Q: What does r2SCAN with semicore states give for a Zn atom (bonded to 4 O at 1.91 to 1.96 Å) in amorphous In-Zn oxide (In:Zn = 2:1) (defect-free, quenched sample 5) (remark: such values missed their lab check; a learned potential made the glass)?
A: The ⁶⁷Zn quadrupolar coupling constant C_Q is 15.4 MHz.

Q: What does r²SCAN give for a Zn atom (bonded to 5 O; to 4 O without the defect; 3.71 Å from the defect) at an O vacancy with one H 2.3 Å away (charge -1; as H on metal; the missing O was bonded to 1 In and 2 Ga; the metals nearest to the vacant site are Ga at 1.5 Å, Zn at 1.6 Å, Zn at 2.3 Å, Ga at 2.5 Å and Ga at 3.0 Å) in InGaZnO4 in the amorphous phase (remark: such values missed their lab check; a learned potential made the glass; metals trap two of the electrons, and in HSE06 such forms are almost never as stable as charge +1)?
A: The ⁶⁷Zn quadrupolar coupling constant C_Q is 21.0 MHz and the η_Q is 0.87.

Q: What does HSE06 on r2SCAN geometries give for an O atom (bonded to 1 In, 1 Ga and 2 Zn; 3.52 Å from the defect) at an O vacancy (charge 0; the missing O was bonded to 2 Ga and 2 Zn; nearest metals Ga at 1.3 Å, Zn at 1.8 Å, Zn at 2.0 Å, Ga at 2.4 Å and Ga at 3.2 Å) in amorphous In-Ga-Zn oxide (In:Ga:Zn = 1:2:1) (remark: such values missed their lab check; a learned potential made the glass; includes a lasting rearrangement of the glass)?
A: The ¹⁷O quadrupole coupling C_Q (eQV_zz/h) is 2.27 MHz.

Q: What does r²SCAN give for an unsupported (101) film with a thickness of 1.12 nm, made of CuAl2 (space group I4/mcm) (18 atomic layers, both faces Al-terminated and cut 0.34 Å above the next Cu layer, with 4.3 Cl atoms/nm² adsorbed in an ordered layer on the top face, 300 K, current along [1-1-1]) (remark: not checked against measurements; for the clean film: partly reconstructed from the ideal cut)?
A: The ballistic conductance relative to the clean film along the same crystal direction is 0.800.

Q: What does PBEsol on r2SCAN+rVV10 geometries give for a shorted metal-ferroelectric-metal structure of Pca2_1 Hf0.5Zr0.5O2(001) with Ta-terminated TaN(111) as top and bottom electrodes (8 cation planes thick, ordered alloy, rock-salt TaN strained to fit the film, abrupt single-domain model, polarization counted from cubic fluorite, with 1/2 N added for each outermost cation at its top interface) (remark: not checked against measurements; an electrode reconstructed)?
A: The up-minus-down polarization difference in n-type SBH, averaged over both electrodes is -0.39 eV and the energy difference between polarization states (up minus down) is 0.53 J m-2.

Task: estimate the RPBE//rev-vdW-DF2 result for H abstraction from adsorbed SiHOC(CF3)(CHC(CF3)(O)), giving SiOC(CF3)(CHC(CF3)(O))* + H*, on Rh(100) (remark: further bonds break past the saddle).
Answer: reaction barrier measured from the adsorbed reactant 0.43 eV

Task: estimate the HSE06 result for a N–Nb defect pair (N_i–Nb_Hf) in monoclinic HfO2 (space group P21/c) (charge +1, spin 1/2, about C1 symmetry, nucleus: O with 4 Hf at 2.13 to 2.29 Å, 2.79 Å from the atom with the most spin) (remark: this charge is never the stable one).
Answer: oxygen-17 hyperfine interaction tensor eigenvalue closest to zero -3.40 MHz, principal component of A(¹⁷O) with the second-largest magnitude -3.45 MHz, ¹⁷O principal hyperfine coupling constant (largest in magnitude) -9.94 MHz and core correction A_1c to the ¹⁷O Fermi-contact hyperfine coupling 1.51 MHz

Task: estimate the r2SCAN+rVV10 result for the polar Pca2₁ phase of Hf0.5Zr0.5O2 with 6.25 cat.% Lu and compensating vacancies on 1.56% of O sites ((001) film at +2% biaxial strain, one quasi-random Hf15Zr15Lu2O63 cell, uniform polarization reversal with oxygen crossing the cation planes, through Pbcm) (remark: this method missed its lab check; real films switch at far lower fields).
Answer: intrinsic coercive field from the maximum slope of the switching path, forward 16.8 MV/cm and intrinsic coercive field for backward switching, from the steepest slope of the energy path 15.7 MV/cm

Task: estimate the HSE06 result for an N vacancy near the interface of HfO2 on GaN(0001) (4.1 Å into the GaN from interface 1, the Ga face, (0001), of GaN against HfO2, at a site bonded to 4 Ga) (remark: one site in one model; this method missed its lab check).
Answer: Fermi level above the amorphous HfO2 VBM at which charge states +1 and -1 have equal formation energy 4.13 eV and separation between the amorphous HfO2 conduction-band edge and the +1/-1 trap level, E_C − E_t 1.43 eV

Task: estimate the r2SCAN+rVV10 result for wurtzite-structure GaN containing 8.33 at.% lithium and 16.7 at.% titanium relative to total cations (stress-free, one quasi-random Ga36Ti8Li4N48 cell).
Answer: Q_Bader(Ga), mean 1.66 e, Q_Bader(Ti), mean 2.04 e, Q_Bader(Li), mean 0.88 e and Q_Bader(N), mean -1.66 e

Q: What does HSE06 give for Cl on O's site in monoclinic ZrO2 (space group P21/c) (on the O site with 3 Zr neighbours at a mean 2.09 Å, net spin 0 μB at charge +3 and 1 μB at charge +2, in a metastable form at charge +2) (remark: it has rearranged away from the named sites; the same atoms are lower as another defect; one charge is never the lowest (negative U))?
A: The configuration coordinate displacement ΔQ for the +3/+2 transition is 5.74 amu^½ Å and the maximum atomic displacement between charge states +3 and +2 is 0.77 Å.

Q: What does LAK on r2SCAN geometries give for an O atom (bonded to 2 In and 2 Ga at 1.88 to 2.45 Å) in amorphous indium-gallium oxide (2:1 In:Ga) (defect-free, quenched sample 7) (remark: such values missed their lab check; a learned potential made the glass)?
A: The ¹⁷O quadrupole coupling C_Q (eQV_zz/h) is -2.01 MHz.

Q: What does ωB97M-V//ωB97X-D3(BJ) give for gaseous ZrCl3(hmds) (name: (bis(trimethylsilyl)amido)trichlorozirconium) (remark: not checked against measurements)?
A: The IP_vert is 9.43 eV, the AIE is 8.78 eV, the vertical electron affinity (VEA) is 0.61 eV, the adiabatic electron affinity (EA_a) is 1.37 eV and the vertical detachment energy of the anion is 1.99 eV.

Q: What does optB88-vdW//rev-vdW-DF2 give for BH3(ads) → BH2(ads) + H(ads) on Mo(110) at an O precoverage of 10.7 nm⁻² (1.12 nm² cell) (remark: the same calculation in rev-vdW-DF2 missed its lab check on clean surfaces' barriers; the layer has a lower arrangement that the search missed; the layer rearranges into a higher form than its reference, and a lower one may exist)?
A: The transition-state energy relative to that on the clean surface, both referenced to the gas phase is 0.57 eV.

Task: estimate the r²SCAN result for a free-standing 1.41 nm thick (100) film of Mo3Si (space group Pm-3n) (11 atomic layers, both faces Mo/Si-terminated, 300 K, current along the less conductive in-plane <100> axis) (remark: not checked against measurements).
Answer: G_ball/W 13.1 G₀/nm, ballistic electrical conductance divided by cross-section area 0.722 ×10¹⁵ S/m², (G_bal/A)/(G_bal/A)_bulk 0.874 and fraction of bulk conductivity at the same constant scattering time 0.545

Task: estimate the r²SCAN result for a Zn atom (bonded to 4 O; 3.75 Å from the defect) at interstitial H (charge -1; as H on metal; nearest metals Ga at 1.5 Å, In at 2.3 Å, Ga at 3.4 Å, Ga at 3.7 Å and Zn at 3.8 Å) in amorphous indium gallium zinc oxide with an atomic ratio of In:Ga:Zn = 3:2:1 (remark: such values missed their lab check; a learned potential made the glass; usually not the lowest form at this charge; includes a lasting rearrangement of the glass).
Answer: ⁶⁷Zn quadrupolar coupling constant C_Q -15.8 MHz and η_Q 0.15

Task: estimate the r²SCAN result for a Hf substitutional on Au (HfAu) in AuAl2 (space group Fm-3m) (rich limits set by the pure elements or spontaneous vacancies, ignoring other compounds) (remark: not checked against measurements).
Answer: solution energy of Hf under Au-rich conditions, relative to bulk Hf 3.91 eV and solution energy of Hf under Al-rich conditions, relative to bulk Hf 2.46 eV

Task: estimate the rev-vdW-DF2 result for an ordered monolayer of the sulfonic acid C12H26O3S (R-SO3H → RSO3* + H*, R = dodecyl, H* on a surface anion) on uncoated rutile-phase GeO2(110) (4.2 molecules per nm², 3 per cell) (remark: not checked against measurements; sensitive to the slab's thickness; not every molecule is bonded to the surface).
Answer: ΔE_rxn per molecule (vs uncoated surface + gas, negative if favourable) -2.67 eV and grafting energy per unit area from the vapour onto the ungrafted surface (negative = favourable) -11.2 eV/nm²

Task: estimate the PBEsol result for the band of the bend of CH bonded to two C and Ru (mixed with the C-C stretch of CH bonded to two C and Ru; the 4th highest in wavenumber of 7 such; 6 modes per cell) at the reacting site after the step RuCp2 → Ru(C5H5)* + C5H5* on pristine Ru(0001) (1.0 nm² cell) (remark: not checked against measurements; the product may have lower forms).
Answer: out-of-plane IR intensity per cell 1.3 km/mol

Q: What does HSE06 give for a Ni interstitial defect (Ni_i) in Ge4SeS3 (space group P-1) (an ordered alloy) (remark: a lower state may be missing; less sure for a partly filled d or f shell; a charge may not be stable; this method missed its lab check)?
A: The (0/2-) level relative to the valence band maximum is 1.41 eV and the (0/2-) level's depth below the conduction band minimum is 0.23 eV.

Task: estimate the r2SCAN with HSE06 band edges result for a Pd substitutional on Al (PdAl) in InAlP2 (space group P-4m2) (in the growth that favours it most, with chemical potentials relative to the elements of -0.79 eV for Pd and -1.14 eV for Al) (remark: not checked against measurements).
Answer: defect formation energy at the valence band maximum (q = -3) 7.01 eV and E_form (E_F at midgap) 1.93 eV

Q: What does HSE06 ΔSCF on r2SCAN+rVV10 geometries give for a Ga atom (in CH4GaO; bonded to O and C, and to 2 O of the surface) of the adsorbed product of the step O-GaMe2* + H2O → O-GaMe(OH)* + CH4 (earlier: GaMe3 binds at O-H and loses Me as CH4) on hydroxylated wurtzite ZnO(0001) (5.6 bridging OH/nm²) (coverage 0.92 per nm²) (remark: not checked against measurements; the slab has an unscreened polarization field; the product may have lower forms)?
A: The Ga 2p3/2 core-level shift with respect to Ga bound to 3 C in gaseous Ga(CH3)3 is -2.84 eV.

Q: What does r²SCAN give for an O atom (bonded to 1 In and 3 Zn; 2.88 Å from the defect) at an O vacancy holding one H (charge +1; as H on metal; the missing O was bonded to 1 In, 1 Ga and 2 Zn; nearest metals Zn at 1.8 Å, Zn at 1.9 Å, In at 2.2 Å, Ga at 2.3 Å and Zn at 3.4 Å) in amorphous indium gallium zinc oxide with an atomic ratio of In:Ga:Zn = 2:1:3 (remark: not checked against measurements; a learned potential made the glass; without the cell's charged background, about 0.2 eV higher per unit of positive charge; with the core hole its sign may differ)?
A: The O 1s binding energy shift without final-state effects, relative to the O average in the defect-free film is 0.02 eV and the initial-state O 1s core-level binding energy shift relative to the same atom in the defect-free structure is 0.18 eV.

Q: What does PBEsol on r2SCAN+rVV10 geometries give for a shorted capacitor of wurtzite Al0.67Sc0.33N (0001) between Ti-ended TiN(111) electrodes (8 cation planes thick, ordered alloy with zigzag chains of the rarer cation, rock-salt TiN strained to fit the film, abrupt single-domain model, with Nb in place of the metal of the electrode's first plane at its top interface, at the top electrode) (remark: the same calculation in r2SCAN+rVV10 missed its lab check; the electrode is strained by up to 5.6%; includes any change in the interface's bonding)?
A: The change in electron barrier height on polarisation reversal (pointing away from the electrode minus towards it) is -0.85 eV.